Computed values

GFN1-xTB (tight binding) predicts that a neutral Ag interstitial in rock-salt AgCl (Fm-3m) (32-atom cell) has a computed largest spacing between adjacent energy levels near the Fermi level of 1.613 eV and a computed energy separation between the highest filled and lowest empty states of 0.000 eV. In experiments on undoped AgCl (Fm-3m), the band gap is 3.2 eV (indirect). r²SCAN gives orthorhombic Sr3HfTi2O9 (Cmmm, orthorhombic) a computed largest spacing between adjacent energy levels near the Fermi level of 2.647 eV and a computed energy separation between the highest filled and lowest empty states of 2.647 eV. HSE06@PBE predicts that Ga3Al2PAs4 (Cm) has a computed largest spacing between adjacent energy levels near the Fermi level of 1.811 eV and a computed energy separation between the highest filled and lowest empty states of 1.811 eV. PBE+D3(BJ) predicts that Ge substituting for Al in wurtzite AlAs (P63mc) (1 in 18) has a computed largest spacing between adjacent energy levels near the Fermi level of 0.845 eV and a computed energy separation between the highest filled and lowest empty states of 0.000 eV. In experiments on undoped AlAs (F-43m), the band gap is 2.2 eV (298 K). HSEsol gives trigonal Pb2SnBr2I4 (P3m1, trigonal) a computed largest spacing between adjacent energy levels near the Fermi level of 2.674 eV and a computed energy separation between the highest filled and lowest empty states of 2.674 eV. HSE06 predicts that the point defect Ta_Hf (site 1 of 2) in trigonal Hf3ZrS8 (P-3m1, trigonal) (substituted fraction x = 1/9) (remark: doubtful) has a computed largest spacing between adjacent energy levels near the Fermi level of 1.081 eV, a total magnetic moment per cell of 0.500 Bohr magnetons and a highest spin moment of any atom of 0.182 Bohr magnetons. PBEsol predicts that tetragonal K3Ta2NbO9 (P4/mmm, tetragonal) has a computed largest spacing between adjacent energy levels near the Fermi level of 1.591 eV and a computed energy separation between the highest filled and lowest empty states of 1.591 eV. HSE06@PBE predicts that the point defect O_i (q = 0) in rhombohedral rubidium hexafluoroarsenate (RbAsF6) (R-3, rhombohedral) (24-atom supercell) has a computed largest spacing between adjacent energy levels near the Fermi level of 6.577 eV and a computed energy separation between the highest filled and lowest empty states of 6.577 eV. HSEsol gives rhombohedral BiFeO3 (R3c) a computed largest spacing between adjacent energy levels near the Fermi level of 3.442 eV, a computed energy separation between the highest filled and lowest empty states of 3.442 eV and a highest spin moment of any atom of 4.118 Bohr magnetons. Experiment gives BiFeO3 (R3c) an ordered moment of 3.7 μB (perovskite, for Fe, neutron diffraction). HSE06 gives a freestanding sheet of HfSSe a computed largest spacing between adjacent energy levels near the Fermi level of 1.462 eV and a computed energy separation between the highest filled and lowest empty states of 1.462 eV. HSE06 gives tetragonal Ba2CaMoO6 (I4/m, tetragonal) a computed largest spacing between adjacent energy levels near the Fermi level of 3.538 eV and a computed energy separation between the highest filled and lowest empty states of 3.538 eV. r²SCANh gives hexagonal Na2ThF6 (P-62m, hexagonal) a computed largest spacing between adjacent energy levels near the Fermi level of 8.606 eV and a computed energy separation between the highest filled and lowest empty states of 8.606 eV.